Calculated properties

amorphous InGaZnO<sub>4</sub> generated with a cooling rate of 270 K/ps, Ga atom (bonded to 4 O at 1.83 to 1.91 Å) (the lower in coupling of 2 such), quenched structure 7, no defects | HSE06 on r2SCAN geometries (remark: such values missed their lab check; a learned potential made the glass) | quadrupole coupling C_Q of ⁷¹Ga 18.9 MHz